DFT results

With transition-state theory on rev-vdW-DF2//r2SCAN+rVV10, we obtain for isopropoxodimethylaluminium adsorbed on disordered RuO2 layer on Ru(0001), with 3.8 OH per nm² (a model of ruthenium's native oxide) (1.57 nm² cell, gas at 10 Pa) (remark: not checked against measurements; a lower, reacted state exists; its electronic state is in doubt; one patch of a glass that a learned potential made; the adsorbed molecule has a nearly broken bond; the reference surface relaxed to a lower form) a log₁₀ of the equilibrium fractional surface coverage of the undissociated molecule at 250 °C, reactions excluded of 0.0.